Simulation summary

Within GGA-PBEsol, the (100) surface plane of UAsS (space group P4/nmm) (5.7 Å thick layer) is found to have an average nearest-neighbour interatomic distance of 2.664 Å, a distance between the top and bottom atomic planes of the slab of 3.847 Å and a smallest interatomic separation of 2.621 Å.
Within r²SCAN, the (010) surface plane of Co2Pt2NiAl (space group C2/m) (5.5 Å thick layer) is found to have an average nearest-neighbour interatomic distance of 2.466 Å, a distance between the top and bottom atomic planes of the slab of 3.730 Å and a smallest interatomic separation of 2.410 Å.
The (100) surface plane of LaCoGe3 (space group I4mm) (6.5 Å thick layer) was studied in r²SCAN, where its average nearest-neighbour interatomic distance equals 2.486 Å, its distance between the top and bottom atomic planes of the slab equals 4.474 Å and its smallest interatomic separation equals 2.252 Å.
Within r²SCAN, the (100) surface plane of Pt2ZnGa2 (space group P4/mbm) (13.9 Å thick layer) is found to have an average nearest-neighbour interatomic distance of 2.537 Å, a distance between the top and bottom atomic planes of the slab of 12.72 Å and a smallest interatomic separation of 2.491 Å.